Calculated properties

r²SCAN+rVV10 predicts that the orthorhombic Ce2ReN3(001) surface (space group Immm, No. 71) has a surface energy of 1.75 J/m2.

r2SCAN predicts that the CsCl-type MgAu(110) surface has a surface energy of 0.92 J/m2.

PBE predicts that the CrB-type ScGa(111) surface has a surface energy of 1.15 J/m2.

r²SCAN+rVV10 gives the perovskite-type Sc3InB(221) surface a surface energy of 1.68 J/m2.

r²SCAN+rVV10 gives the trigonal MgICl(10-10) surface (space group P-3m1, No. 164) a surface energy of 0.20 J/m2.

r2SCAN predicts that the CsCl-type MgPd(110) surface (space group Pm-3m, No. 221) has a surface energy of 1.19 J/m2.

r²SCAN+rVV10 gives the tetragonal KRu2As2(001) surface (space group I4/mmm, No. 139) a surface energy of 0.51 J/m2.

r2SCAN gives the monoclinic Ti3Rh9Pt6H2(010) surface (space group C2, No. 5) a surface energy of 1.22 J/m2.

r2SCAN predicts that the orthorhombic KNiIn4(110) surface (space group Cmcm, No. 63) (nonmagnetic calculation) has a surface energy of 0.60 J/m2.

r²SCAN+rVV10 gives the (001) surface of Hf2N2Te (space group Immm) (another cut) (remark: may be polar) a surface energy of 1.61 J/m2.

r²SCAN+rVV10 predicts that the (001) surface of BaAuGe3 (space group I4mm) has a surface energy of 1.03 J/m2.

r²SCAN+rVV10 gives the orthorhombic KAuS(011) surface (space group Cmcm, No. 63) a surface energy of 0.42 J/m2.

r²SCAN+rVV10 gives the tetragonal MgMo4B4(001) surface (space group P-4m2, No. 115) a surface energy of 0.84 J/m2.

r²SCAN+rVV10 predicts that the orthorhombic PdTlPbBi(100) surface (space group Cmc21, No. 36) has a surface energy of 0.50 J/m2.

r²SCAN+rVV10 gives the rhombohedral Ba3PdO(02-21) surface (space group R-3c, No. 167) a surface energy of 0.54 J/m2.

r2SCAN predicts that the tetragonal Pd4P(101) surface (space group P-421c, No. 114) has a surface energy of 1.49 J/m2.

r²SCAN+rVV10 predicts that the (001) surface of ZrGeTe (space group I4/mmm) has a surface energy of 0.28 J/m2.

r²SCAN+rVV10 gives the perovskite SrHfS3(100) surface a surface energy of 0.81 J/m2.

PBE predicts that the hexagonal CsRh3Pb5(0001) surface (space group P6/mmm, No. 191) has a surface energy of 0.15 J/m2.

r²SCAN+rVV10 gives the cubic ThP2(311) surface (space group Fm-3m, No. 225) (alternative termination) (remark: perhaps lowered by a distortion) a surface energy of 0.21 J/m2.

r²SCAN+rVV10 predicts that the tetragonal ZrVAs(110) surface (space group I4/mmm, No. 139) has a surface energy of 1.98 J/m2.

r2SCAN gives the hexagonal AcCuSi(10-12) surface (space group P63/mmc, No. 194) a surface energy of 1.00 J/m2.

r2SCAN predicts that the (100) surface of ScMo6S8 (space group P-1) has a surface energy of 0.34 J/m2.

r2SCAN gives the tetragonal AcNiGe2(116) surface (space group I41/amd, No. 141) (nonmagnetic calculation) a surface energy of 0.97 J/m2.